zirconium vanadium boride (ZrV2B6) [P6/mmm] was studied in HSE06 (remark: doubtful: it includes the strain energy of another functional's geometry), where its formation energy equals -0.8 eV/atom.
lanthanum nickel arsenide (LaNiAs) [P63/mmc] was studied in SevenNet-l3i5 (machine-learned potential), where its formation energy equals -1.1 eV/atom.
hafnium tungsten niobium silicide (HfW2NbSi4) [Pmm2] was studied in LDA (remark: doubtful: it includes the strain energy of another functional's geometry), where its formation energy equals -0.3 eV/atom.
Within r2SCAN+rVV10, SrGe2BrCl5 [Cm] (remark: doubtful: the cells may differ in a second way, such as a distortion that only some of them made, so their differences needn't come from the stated change) is found to have a formation energy of -1.5 eV/atom.
KLuSe2 [P-3m1] was studied in rev-vdW-DF2, where its formation energy equals -1.7 eV/atom.
strontium hafnium niobium oxide (SrHfNb2O8) [C2/m] was studied in HSE06, where its formation energy equals -3.0 eV/atom.
hafnium zirconium aluminum nitride (HfZr5Al3N3) [Cm] was studied in r2SCAN+rVV10+SOC, where its formation energy equals -1.2 eV/atom.
In3GaP3Sb [Pmm2] was studied in r2SCAN+SOC, where its formation energy equals -0.3 eV/atom.
Hg2SnGeAs4 [I-4] was studied in r2SCAN+D3(BJ)-ATM, where its formation energy equals 0.0 eV/atom.
ScGaN2 [Cmmm] was studied in LDA, where its formation energy equals -1.3 eV/atom.
Within HSE06, the Sr-Au-Cd compound SrAu2Cd [R-3m] is found to have a formation energy of -0.5 eV/atom.
zirconium titanium niobium nitride (ZrTi2NbN4) [P4/mmm] was studied in PBEsol, where its formation energy equals -1.7 eV/atom.